According to r²SCAN shifted to the HSE06 gap, tetragonal RbK2TcO4 (rubidium potassium technetium oxide) [I-42m, no. 121] has a calculated blueshift of the absorption onset from the bandgap of 0.45 eV, a direct-transition absorption onset at α = 10 × 10⁴ cm⁻¹ of 2.87 eV, a direct contribution to the absorption coefficient at 589 nm of 0.00 per μm and an ideal solar conversion efficiency of a 0.5 micron thick PV cell without phonon-assisted absorption of 6.2 %.
At the r2SCAN level, cubic intermetallic V6NiRu [Pm-3, no. 200] shows a formation energy from the elements of -0.23 eV per atom.